transition-state theory on HSE06-D3(BJ)//r²SCAN+rVV10 (no better than guessing on published processes) run on Si(110), with one H on each top Si atom versus amorphous SiO2 with 4.1 OH per nm², initial uptake of GeH4 with no inhibitor, 10 Pa precursor partial pressure (remark: r2SCAN+rVV10 missed its lab check on sticking probabilities; first steps on ideal surfaces, not a film's selectivity; one patch of a glass that a learned potential made; the reference surface relaxed to a lower form; the slab has a lower form; this approach missed its lab check on selectivity; uptake on H-terminated Si(110) may be too high) finished: log10 of the uptake rate on H-terminated Si(110) over that on SiO2 (400 °C) = -4.5, log10 of the uptake rate on H-terminated Si(110) over that on SiO2 (500 °C) = -3.7, log10 of the uptake rate on H-terminated Si(110) over that on SiO2 (600 °C) = -3.2